1. rhombohedral Mg₂MnGeO₆ (R3̄): r2SCAN+U bulk modulus 185 GPa
2. tetragonal RbYTe₄(112) surface (P4/nbm): r2SCAN+rVV10 (remark: may be polar) surface energy 0.49 J/m2